Simulation summary

| formula | case | theory | remark | quadrupole coupling C_Q of ¹⁷O [MHz] |
|---|---|---|---|---|
| a-InGaZnO4 (low density, 5.53 g/cc) | O atom (bonded to 1 In and 2 Ga; 2.99 Å from the defect) at an O vacancy (charge 0; the missing O was bonded to 1 In and 2 Ga; nearest metals Ga at 1.6 Å, In at 1.7 Å, Ga at 2.5 Å, Zn at 3.0 Å and Ga at 3.5 Å) | HSE06 on r2SCAN geometries | such values missed their lab check; a learned potential made the glass | 3.85 |